Simulation summary

At the rev-vdW-DF2 level, the reaction Cu(CF3C(O)CC(CF3)O)(hfac)* → Cu(hfac)* + CF3C(O)CC(CF3)O* on Al/Cu-terminated θ-CuAl2(101) (hfac: hexafluoroacetylacetonate) shows a breaking Cu-O bond distance at the TS of 2.31 angstrom, a magnitude of the TS imaginary frequency with the slab atoms held fixed of 15 cm^-1, a net atomic Bader charges summed over the adsorbate in the transition state of -3.19 e and a zero-point vibrational energy correction to the forward reaction barrier of -0.02 eV.
At the rev-vdW-DF2 level, the reaction Cu(hfac)2* → Cu(hfac)* + hfac* on Al/Cu-terminated η2-CuAl(001) (axes b < c < a) (hfac: hexafluoroacetylacetonate) (remark: it probably has a faster way to split; an earlier saddle may be higher) shows a breaking Cu-O bond distance at the TS of 3.65 angstrom, a magnitude of the TS imaginary frequency with the slab atoms held fixed of 21 cm^-1, a net atomic Bader charges summed over the adsorbate in the transition state of -3.41 e and a zero-point vibrational energy correction to the forward reaction barrier of -0.02 eV.